Within HSE06 hybrid DFT, a Si vacancy near the SiO2/4H-SiC(1-100) interface (4-fold C-coordinated site in 4H-SiC, 5.5 Å away from interface 1) (remark: one site in one model; a metastable level; the defect moves or rebonds away from this site; this method missed its lab check) is found to have a transition level above valence band of 4H-SiC (+1/-1) of 2.17 eV.